According to r2SCAN+rVV10, the etch step *HfBr + HBr(g) → *HfBr-Br + H (on 1 O) (HBr splitting its H-Br bond; once the site has reacted with 1 HBr) on bare monoclinic HfO2(-111) (1.31 nm² cell) (remark: not checked against measurements; other bonds change too; the product isn't quite the equation's) has a reaction energy (from the separated reactants to the product) of -1.03 eV.
At the PBEsol ΔSCF on r2SCAN+rVV10 geometries level, a surface O atom (bonded to Zn and Ga, and to Zr of the adsorbate; 0.6 Å below the adsorbate-free surface's top heavy atom) beside reacted Zr(NMe2)4 (turned into C8H25N4Zr (with H from the slab, on Ga and O)) on amorphous InGaZnO4 with 6.9 OH groups/nm² (0.86 nm⁻² coverage) (remark: its lab check passed, but had no case like this; one small patch, and a learned potential made the glass; the surface is metastable, as it has a lower form; other products may be lower) shows a core-level O 1s binding energy (from the vacuum level of the adsorbate-free surface, calibrated to one measured line) of 534.64 eV and a core-level O 1s binding-energy shift (relative to the substrate's own line) of -0.01 eV.
At the optB88-vdW//r2SCAN+rVV10 level, the reaction O-H* + AlMe3 → O-AlMe2* + CH4 (AlMe3 = trimethylaluminium) at a full inhibitor layer of aniline (bound by aniline + OH* → C6H6N* + H2O; 4.5 per nm²) on amorphous Al2O3 with 7.2 OH/nm² (supercell area of 1.11 nm²) (remark: not checked against measurements; one patch of a glass that a learned potential made; the slab has a lower form) shows a transition-state energy (relative to the separated reactants) of 0.58 eV, an activation barrier (from the adsorbed state) of 1.12 eV, a shift of the transition-state energy by the inhibitor (inhibited less uninhibited surface, each at its best site) of 2.06 eV, a reaction energy (from the separated reactants to the adsorbed products) of -0.65 eV and a reaction energy (from the separated reactants to the separated products) of -2.25 eV.
At the BEEF-vdW + harmonic transition-state theory on rescaled rev-vdW-DF2 geometries and vibrations level, B out-diffusion at the Al-terminated θ-CuAl2(001) surface (boron at 1.4 atoms per nm², moving from its lowest energy minimum at depths of 2.15 to 4.3 Å to its lowest at depths up to 2.15 Å) (remark: not checked against measurements) shows a log10 of the rate constant in s⁻¹ (200 °C) of 7.1, a log10 of the rate constant in s⁻¹ (300 °C) of 8.2 and a log10 of the rate constant in s⁻¹ (400 °C) of 8.9.
According to PBEsol ΔSCF on r2SCAN+rVV10 geometries, a C atom (in C6H10; bonded to 3 H and C; one of 2 alike) of reacted 3-hexyne (inserted into a surface Si-O bond) on dried a-SiO2 slab with a free OH coverage of 1.4 nm⁻² and strained Si exposed at the surface (0.69 nm⁻² coverage) (remark: not checked against measurements; one small patch, and a learned potential made the glass; the surface is metastable, as it has a lower form; other products may be lower) has a core-level C 1s binding-energy shift (relative to C bonded to 3 H and C in gaseous hexyne) of -0.20 eV.
At the DFT (r2SCAN) level, an O atom (bonded to 4 Zn; 3.04 Å from the defect) at interstitial H (charge +1; as a hydroxyl; nearest metals Zn at 2.5 Å, In at 2.5 Å, Zn at 2.8 Å, In at 2.8 Å and Zn at 2.8 Å) in amorphous In-Ga-Zn-O (In:Ga:Zn = 1:3:6) (remark: such values missed their lab check; a learned potential made the glass) shows a quadrupole coupling C_Q of ¹⁷O of 1.88 MHz and a field-gradient asymmetry η of 0.70.
According to DFT (r2SCAN), the W-terminated WC-type WC(0001) / hcp Ru(0001) junction (stacking from bottom to top, 13:16 coincidence cell, strain ≤ 1.5%, close-packed rows rotated by 14° from one crystal to the next) (remark: this method missed its lab check; an idealized interface) has a work of adhesion (between the lower WC and the upper Ru) of 5.07 J/m².
At the DFT (r2SCAN) level, O_i point defect near the interface of a-HfO2 on a-InGaZn4O7 (3.3 Å into the amorphous InGaZn4O7 from interface 1, bonded to 1 O + 2 Zn at charge 0, bonded to 1 Hf + 3 Zn at charge -2, Fermi level at the VBM of amorphous InGaZn4O7, against O2 molecules) (remark: one site in one model; not checked against measurements) shows a formation energy (charge 0) of 0.98 eV.
According to scalar-relativistic PBE0, an isolated neutral Sn–Lu atom pair (lowest electronic state found, relative to the separated-atom limit) (remark: not checked against measurements) has an interaction energy (0.4 Å apart) of 7902.2 eV, an interaction energy (0.45 Å apart) of 5436.0 eV, an interaction energy (0.5 Å apart) of 3838.1 eV, an interaction energy (0.6 Å apart) of 2069.5 eV, an interaction energy (0.7 Å apart) of 1182.3 eV and an interaction energy (0.8 Å apart) of 693.4 eV.
According to r2SCAN ΔSCF on r2SCAN+rVV10 geometries, an O atom (bonded to C; O-C 1.14 Å; one of 3 alike) of intact adsorbed Mo(CO)6 on adsorbate-free Ir (111) facet (0.98 nm⁻² coverage) (remark: not checked against measurements; at best metastable, as a reacted form is lower) has an initial-state part of the O 1s shift (relative to O bonded to C in gaseous hexacarbonylmolybdenum, after adding the adsorbate-free surface's work function) of 0.04 eV.
At the RPBE ΔSCF on r2SCAN+rVV10 geometries level, a surface Si atom (bonded to 5 Ni and Si, and to N of the adsorbate; 1.6 Å below the adsorbate-free surface's top heavy atom) beside reacted NF3 (split into N (on Ni and Si) and 3 × F (on Si)) on clean NiSi(010) slab (Miller indices referred to the Pnma cell with b shortest) (0.89 nm⁻² coverage) (remark: its lab check passed, but had no case like this; the thin slab distorts; the surface is metastable, as it has a lower form; other products may be lower) shows a core-level Si 2p3/2 binding energy (from the Fermi level, calibrated to one measured line) of 99.90 eV and a core-level Si 2p3/2 binding-energy shift (relative to the substrate's own line) of 0.23 eV.
At the ωB97M-V//ωB97X-D3(BJ) level, the gas-phase unimolecular decomposition of the IrF3(OH) cation to the IrF3 cation and neutral OH (remark: not checked against measurements; includes a large, rough spin-orbit shift; a ground state's spin is unsure) shows a dissociation energy at 0 K of 2.70 eV.
According to RPBE//rev-vdW-DF2, CH3NC(CH2)NCH3* + O* -> CH3NC(CH2)NCH2* + OH* on Ru (10-11) has an activation barrier from the separately adsorbed reactants of 1.37 eV.
According to transition-state theory on optB88-vdW//r2SCAN+rVV10, the reaction MoHOBr2* + H2 → MoH2Br2(OH)* on Si(100)-(2×1), with one H on each dimer atom, carrying the product of MoO2Br2 → MoOBr2(H)* + O* (with what it took from the surface in brackets) (1.18 nm² cell, gas at 10 Pa) (remark: not checked against measurements; a higher saddle may lie on the way; the product can fall back, so it assumes a further step that takes 1 s; with estimated vibrations) has a log10 of the net rate per site in s⁻¹, ignoring competing reactions (150 °C) of -20.0, a log10 of the net rate per site in s⁻¹, ignoring competing reactions (250 °C) of -18.4, a log10 of the net rate per site in s⁻¹, ignoring competing reactions (350 °C) of -17.3 and a log10 of the net rate per site in s⁻¹, ignoring competing reactions (450 °C) of -16.5.
At the r2SCAN+rVV10//rev-vdW-DF2 level, the loss of one I atom from adsorbed Ti(NH3)I to the N/Ti-terminated TiN(100) surface, leaving Ti(NH3)* and I* (remark: this method puts whole depositions too far uphill) shows a reaction energy (each species adsorbed separately) of 1.23 eV.
At the transition-state theory on rev-vdW-DF2//r2SCAN+rVV10 level, the reaction Hf(OtBu)4 → Hf(OtBu)3* + OtBu* (Hf(OtBu)4 = tetrakis(tert-butoxo)hafnium) on bare (111) face of platinum (surface cell area 1.67 nm², p = 10 Pa) (remark: this method missed its lab check on sticking probabilities; its electronic state is in doubt; the saddle may be that of another motion; with estimated vibrations) shows a log10 of the rate constant of the reaction from the adsorbed state in s⁻¹ (250 °C) of 6.0.
According to DFT (r2SCAN), Au segregated at the Σ5 (310)[001] symmetric tilt grain boundary in fcc Cu (most energetically favourable site, 1 impurity atom per 0.81 nm²) has a shortest Au-Cu distance from the solute of 2.65 Å, a Bader charge of the Au solute of -0.44 e and a Voronoi volume of the Au solute of 14.7 Å³.
According to rev-vdW-DF2, HCl* → Cl* + H* on Cl-precovered Mo(110) (5.3 Cl atoms/nm²) (A = 1.12 nm²) (remark: this method missed its lab check on clean surfaces' barriers; the layer rearranges into a higher form than its reference, and a lower one may exist; the saddle is mainly another motion than the bond's breaking) has a reverse activation barrier from the separately adsorbed products of 2.09 eV.
According to r2SCAN-D4//ωB97X-D3(BJ), dissociative ionization of gaseous Fe(CO)4(OH2) by electron impact to give Fe(CO)4 + H2O⁺ + 2 e⁻ (remark: not checked against measurements; the double hybrid and the other functionals disagree; a ground state's spin is unsure) has a thermochemical threshold energy at 0 K of 12.86 eV.
At the ωB97X-D3(BJ) level, gaseous Nb(NEt2)2⁻ (triplet, anion of: bis(diethylamido)niobium) shows a zero-point energy of 7.496 eV.
According to DFT (PBEsol), diffusion of the Ni self-interstitial along the coincidence interface of NiAl(110) with bcc Ta(110) (2:3 lattice match, 0° rotation, strains of 0.1% and 0.1% in Ta) (remark: the same calculation in r2SCAN missed its lab check; an idealized interface) has a migration barrier (along [001]) of 0.40 eV.
According to r2SCAN on HSE06 geometries, the point defect Al_{C} in cubic carbon (C) (No. 227) (charge +1, spin 1, about C3v symmetry, nucleus: C with 4 C at 1.53 to 1.54 Å, 3.73 Å from the atom with the most spin, mean of 6 alike) (remark: probably depends on the cell's size; in a test radical the isotropic part was over 25% off the all-electron value) has an isotropic ¹³C hyperfine coupling a of 1.25 MHz and an axial ¹³C hyperfine coupling b (A∥ = a + 2b) of 0.93 MHz.
At the one-shot HSE06 on r2SCAN+rVV10 orbitals and geometries level, a vacuum-separated ZrO2 (011) slab containing 8 cation planes and constructed from the non-centrosymmetric orthorhombic structure (space group Pca2_1) (c as polar axis, both surfaces Cl-substituted, each with 1 × (2 Cl for one O) per 38 Å², P+ and P− faces as cut) (remark: not checked against measurements) shows an energy of the crystal that it was cut from relative to the bulk monoclinic (P21/c) phase of 62.4 meV per cation.
At the r2SCAN+rVV10 level, sphalerite-structure GaN:(Mg,Nb) with 8.33 at.% Mg and 4.17 at.% Nb relative to all cations (cell and ions relaxed to zero stress, single Ga42Mg4Nb2N48 SQS cell) shows an effective coordination number of Ga of 3.9, a mean bond length of Ga of 1.946 Å, an effective coordination number of Nb of 4.0, a mean bond length of Nb of 1.948 Å, an effective coordination number of Mg of 4.0 and a mean bond length of Mg of 2.039 Å.
At the DD-PBE0 level, interstitial H in amorphous In-Ga-Zn oxide (In:Ga:Zn = 1:3:2) (remark: a learned potential made the glass; not checked against measurements; in r2SCAN it would probably ionise first at some sites; a larger cell would probably lower r2SCAN's barrier at some sites) shows a standard deviation over sites of the lowest single-hop barrier (charge -1, from H on metal to a hydroxyl) of 0.33 eV.
According to ωB97M-V//ωB97X-D3(BJ), the gas-phase dissociation CF3CF=CH2⁻ → CF3CFCH⁻ + H (parent molecule: 2,3,3,3-tetrafluoropropene) (remark: not checked against measurements; the ion is at best metastable) has a dissociation energy at 0 K of 2.20 eV.
At the hybrid DFT (HSE06) level, the point defect N_{i} in β-trisilicon tetranitride (No. 176) (total magnetic moment 1 μB for q = -2 and 0 μB for q = -3, metastable configuration at q = -2) (remark: one charge is never the lowest (negative U); an unsure charge correction; from an extrapolated curve; such values missed their lab check) shows a relaxation energy (charge -2, from the geometry of charge -3) of 0.88 eV and a Huang Rhys factor (charge -2, from the geometry of charge -3) of 15.
According to HSE06 ΔSCF, a Zn atom (bonded to 5 O at 1.96 to 2.27 Å; 2.7 Å from the defect's centre; 0.3 Å into the amorphous InGaZnO4 from the interface) at an O vacancy with added H (charge +3; 0.2 Å into the amorphous InGaZnO4 from the interface) in a stack of non-crystalline HfO2 layer over a non-crystalline InGaZnO4 underlayer (remark: atoms' shifts narrowly missed their lab check; one small model of the interface; includes a wider rearrangement of the stack; atoms move off their sites; the passivant doesn't stay bonded at the defect) has a core-level Zn 2p binding-energy shift (relative to the mean line inside the amorphous InGaZnO4 without the defect) of -0.22 eV.
According to HSE06-D3(BJ) on r2SCAN+rVV10 geometries, the midpoint geometry between the AbA-BcB and AbA-CaC stacking orders of R-type bilayer MoS2 (under 0.5 GPa of vertical compressive stress, atomic planes lettered upward, capitals mark anions) (remark: not checked against measurements; sensitive to the layer spacing, which this method didn't relax) has an energy (enthalpy) relative to AbA BcB stacking of 27.22 meV per unit cell.
At the one-shot HSE06 on r2SCAN+rVV10 orbitals and geometries level, a free-standing (011) film of 8 cation layers cut from polar orthorhombic (Pca21) Hf0.5Zr0.5O2 (polar axis c, Hf and Zr in alternate planes, in-plane lattice relaxed, with areas as cut, with 1 × (OH⁻ added on the positive face and H⁺ added on the negative face) per 37 Å² cell) (remark: not checked against measurements) shows a surface energy (mean of both faces, relative to the crystal and free H2O at 0 K) of 1.05 J/m2, an energy relative to the bulk monoclinic (P21/c) phase and free H2O at 0 K of 373.3 meV per cation and an energy of the crystal that it was cut from relative to the bulk monoclinic (P21/c) phase of 66.1 meV per cation.
According to r2SCAN-D4//ωB97X-D3(BJ), the gas-phase dissociative ionization e⁻ + SeH(SMe) → Se(SMe) + H⁺ + 2 e⁻ (remark: not checked against measurements) has a thermochemical threshold energy at 0 K of 16.23 eV.